Calculated properties

1. SnSi11 [#6], neutral vacant Si site (VSi) (site 8 of 11), 24-atom cell: HSEsol calculated E_LUMO − E_HOMO 0.000 eV
2. ScIn2Al2N5 [Cm], neutral Al vacancy (site 2 of 2), 30-atom cell: SOGGA total magnetization of the cell 1.034 μ_B, maximum atom-resolved spin moment 0.311 μ_B
3. monoclinic InVO4 [C2/m], C substituting for O (site 4 of 5), 1 in 16: LDA (remark: doubtful: it includes the strain energy of another functional's geometry) substitutional energy 8.06 eV
4. Rh2Pt [#62], neutral Rh-on-Pt antisite (RhPt), 24-atom cell: HSE06 near-Fermi-level density of states (DOS, window half-width ≈ 0.4 eV) 1.087 states/eV per atom
5. Hf5TiC2N4 [P-3m1], neutral Hf vacancy (site 1 of 3), 36-atom cell: PBEsol near-Fermi-level density of states (DOS, window half-width ≈ 0.4 eV) 0.218 states/eV per atom
6. ZrTi2Te6 [#162], two-dimensional (2D) nanosheet, 1 layer: r2SCAN+rVV10 ⟨dNN⟩ 2.799 Å, geometric thickness (center to center of the outermost atoms) 3.454 Å, lattice constant a 6.685 Å
7. Ca9In4N [#2]: HSE06 near-Fermi-level density of states (DOS, window half-width ≈ 0.4 eV) 0.546 states/eV per atom
8. (100) Mg2Pd surface [#140], 6.3 Å film: r2SCAN work function φ 3.36 eV
9. Mg3NiO4 [#65]: rigid-ion Morse (force field) V/N 9.4 Å^3/atom
10. (010) Rb2SnZn2Te4 surface [#12], 6.7 Å film: PBEsol calculated Eg 1.07 eV
11. rhombohedral LiNbO3 [#161], Ag atom occupying a Li lattice site (AgLi), 1 in 8: r2SCAN+rVV10 substitutional energy 4.17 eV
12. GdPd2In [Fm-3m], (110) surface, 9.5 Å film: HSE06 calculated Eg 0.00 eV
13. AuCuSn2 [#1]: WC near-Fermi-level density of states (DOS, window half-width ≈ 0.4 eV) 0.371 states/eV per atom
14. RuCo2Al, slab cut parallel to the (110) plane, about 8 Å thick, with Pt for the outermost Al: r2SCAN near-Fermi-level density of states (DOS, window half-width ≈ 0.2 eV) 0.685 states/eV per atom, spin polarization P close to the Fermi level -46.31 %, maximum atom-resolved spin moment 1.961 μ_B
15. AlB2-type ScB2 [P6/mmm], Zn substituting for Sc, 1 in 8: HSE06 near-Fermi-level density of states (DOS, window half-width ≈ 0.4 eV) 0.203 states/eV per atom
16. PbSnTe2 [#166]: PBEsol calculated smallest valence-to-conduction band gap at the same k-point 0.230 eV